Compound	Case	Method	Result
aluminum and gallium co-doped monoclinic ZrO2 (P21/c) on 6.25% and 6.25% of cation sites respectively, with 3.12% of O sites vacant for charge compensation	cell and ions relaxed to zero stress, single Zr28Al2Ga2O62 SQS cell	r²SCAN+rVV10	mean Born effective charge of Al 3.42 e; mean Born effective charge of Zr 5.19 e; mean Born effective charge of Ga 3.46 e; mean Born effective charge of O -2.57 e
wurtzite-type AlN with lutetium substituted on 16.7% of the cation sites	(0001) layer biaxially strained by +2%, one Al40Lu8N48 quasirandom cell, no configurational averaging	r²SCAN+rVV10	mean Born effective charge of Al (perpendicular to c) 2.59 e; mean Born effective charge of Al (along c) 2.74 e; mean Born effective charge of Lu (perpendicular to c) 2.82 e; mean Born effective charge of Lu (along c) 3.26 e; mean Born effective charge of N (perpendicular to c) -2.63 e; mean Born effective charge of N (along c) -2.83 e
wurtzite AlN with Sc on 41.7% of the cation sites	(0001) film at -2% biaxial strain, one quasi-random Al28Sc20N48 cell	r²SCAN+rVV10	mean Born effective charge of Al (perpendicular to c) 2.65 e; mean Born effective charge of Al (along c) 2.77 e; mean Born effective charge of Sc (perpendicular to c) 3.03 e; mean Born effective charge of Sc (along c) 3.16 e; mean Born effective charge of N (perpendicular to c) -2.81 e; mean Born effective charge of N (along c) -2.93 e
wurtzite AlN with Sr on 12.5% of the cation sites and Si on 12.5% of the cation sites	stress-free, one quasi-random Al36Sr6Si6N48 cell	r²SCAN+rVV10	mean Born effective charge of Al (perpendicular to c) 2.60 e; mean Born effective charge of Al (along c) 2.71 e; mean Born effective charge of Si (perpendicular to c) 3.10 e; mean Born effective charge of Si (along c) 3.20 e; mean Born effective charge of Sr (perpendicular to c) 2.28 e; mean Born effective charge of Sr (along c) 2.23 e
wurtzite-type Al0.67Sc0.33N with yttrium substituted on 8.33% of the cation sites	(0001) layer biaxially strained by -2%, one Al28Sc16Y4N48 quasirandom cell, no configurational averaging	r²SCAN+rVV10	mean Born effective charge of Al (perpendicular to c) 2.65 e; mean Born effective charge of Al (along c) 2.72 e; mean Born effective charge of Sc (perpendicular to c) 3.04 e; mean Born effective charge of Sc (along c) 3.22 e; mean Born effective charge of Y (perpendicular to c) 3.25 e; mean Born effective charge of Y (along c) 3.35 e